First-principles data

Crystal, Symmetry, System, Functional, Remark, Surface energy per unit area [J/m2]
hexagonal TaPdBaKO6(11-20) surface, P63mc, -, r2SCAN+rVV10, -, 1.51
monoclinic WCd2Rb4O2F10(011) surface, Pm, -, r2SCAN+rVV10, -, 0.39
trigonal Mg2SrN2(01-12) surface, P-3m1, -, r2SCAN, -, 1.05
omeiite (OsAs2), Pnnm, (101) surface, r2SCAN+rVV10, -, 1.78
Ca24PdSn3O32, Pm-3m, (100) surface, r2SCAN, -, 0.80
LiPd2Al, Fm-3m, (111) surface, r2SCAN, -, 1.33
orthorhombic Al2RhLi(001) surface, Cmme, -, PBEsol, -, 1.28
orthorhombic ZnTlB5O10(100) surface, Ibam, -, r2SCAN, -, 0.28
Zr5As3O, P63/mcm, (10-11) surface, PBEsol, -, 1.55
trigonal Cu8Ti6O3(10-11) surface, P-3, -, r2SCAN, -, 1.65
orthorhombic Al2Pt3Pd2(010) surface, Ibam, -, r2SCAN, -, 1.76
rhombohedral PtBa2I2(0001) surface, R-3m, -, r2SCAN+rVV10, -, 0.09
tetragonal Ga5CoSm(112) surface, P4/mmm, NM calculation, r2SCAN, -, 1.21
defect chalcopyrite mercury thiogallate(102) surface, -, -, r2SCAN, -, 0.52
Sc2BAs3O12, P63/m, (10-12) surface, r2SCAN, perhaps lowered by a distortion, 0.86
trigonal Sn2Al7Ni8(0001) surface, P-3m1, NM calculation, r2SCAN, -, 0.32
Ir2As2TeSe, P21, (010) surface, r2SCAN+rVV10, -, 1.46
tetragonal AuPt7Mg2(001) surface, P4/mmm, -, r2SCAN, -, 1.27
tetragonal Fe4ThP2(211) surface, P42/mnm, -, r2SCAN, -, 1.52
hexagonal ReLa3O6Cl3(11-20) surface, P63/m, -, r2SCAN+rVV10, -, 0.80
orthorhombic aluminum antimonate(011) surface, P21212, -, r2SCAN+rVV10, -, 1.64
monoclinic PdCd7Cu16Si8Te8S24(111) surface, Cm, -, r2SCAN, may be polar, 0.41
tetragonal BeCdTe2(103) surface, I-42d, -, r2SCAN+rVV10, -, 0.59
tetragonal ordered Zr3Ge0.5Si0.5(111) surface, P-4, -, r2SCAN, -, 1.92
Si3As2H6, I-43m, (310) surface, r2SCAN, -, 0.01
K2Cu6P5, I4/mmm, (001) surface, r2SCAN, -, 0.40
rhombohedral Ag3Cl4(0001) surface, R-3m, -, r2SCAN+rVV10, -, 0.13
orthorhombic GeP2N4(110) surface, Pna21, -, r2SCAN+rVV10, -, 1.18
Ag4Mg14InSbTe20, I-4, (101) surface, r2SCAN+rVV10, may be polar, 0.49
tetragonal Tl4SeCl2(211) surface, I-42d, -, r2SCAN+rVV10, -, 0.30
La3AsSe3, R3c, (11-20) surface, r2SCAN+rVV10, may be polar, 1.11
Rh2TiAl, I4/mmm, (102) surface, r2SCAN, -, 2.28